DFT results

Si(100)-(2×1), with one NH2 and one H on each dimer, and every NH2 on the same side of the row versus amorphous SiO2 with 4.1 OH per nm², initial uptake of methoxo(methyl)bis(methylcyclopentadienyl)hafnium with no inhibitor, gas-phase precursor at a pressure of 10 Pa by transition-state theory on rev-vdW-DF2//r2SCAN+rVV10 (no better than guessing on published processes) (remark: this method missed its lab check on sticking probabilities; first steps on ideal surfaces, not a film's selectivity; one patch of a glass that a learned potential made; the reference surface relaxed to a lower form; the slab has a lower form; this approach missed its lab check on selectivity) → log10 rate ratio for precursor uptake on nitrided Si versus SiO2 (nitrided Si over SiO2) at 150 °C -12.1, log10 rate ratio for precursor uptake on nitrided Si versus SiO2 (nitrided Si over SiO2) at 250 °C -10.5, log10 rate ratio for precursor uptake on nitrided Si versus SiO2 (nitrided Si over SiO2) at 350 °C -8.9